* KNO2 [Cm, no. 8]: HSE06 hybrid DFT theoretical VBM–CBM gap 4.54 eV
* BaPdInSn2 [I4mm]: r2SCAN meta-GGA mean imaginary dielectric constant ε₂ due to interband transitions at wavelengths of 800 to 2500 nm 49
* La4BiPSe2 [P2/m, no. 10]: r²SCAN+rVV10 reflectance at a wavelength of 450 nm 30 %, reflectance at a wavelength of 550 nm 29 %, reflectance at a wavelength of 633 nm 24 %, reflectance at a wavelength of 650 nm 23 %
* Mg2Pd3Ag2 [R-3m]: r2SCAN meta-GGA magnesium electric field gradient (Vzz) 1.41 ×10²¹ V/m², electric field gradient asymmetry η at the magnesium nucleus 0.00, absolute value of the nuclear quadrupole coupling constant of magnesium 6.79 MHz, highest Mg NQR frequency 2.04 MHz, silver electric field gradient (Vzz) -4.32 ×10²¹ V/m², electric field gradient asymmetry η at the silver nucleus 0.00